HSE06 run on c-In2O3, point defect B_In, In site of point symmetry C2, +2 charge state, B displaced from the lattice site on relaxation finished: distance r(B–O) to the 4th nearest O (counting atoms neighbouring B or its site before relaxation) = 1.54 angstrom, B–O stretching force constant for the 4th nearest O among the neighbors of B and of its initial site = 4.1 eV/Å², distance r(B–O) to the 5th nearest O (counting atoms neighbouring B or its site before relaxation) = 2.48 angstrom, B–O stretching force constant for the 5th nearest O among the neighbors of B and of its initial site = 0.8 eV/Å², distance r(B–O) to the 6th nearest O (counting atoms neighbouring B or its site before relaxation) = 3.26 angstrom, B–O stretching force constant for the 6th nearest O among the neighbors of B and of its initial site = -0.6 eV/Å²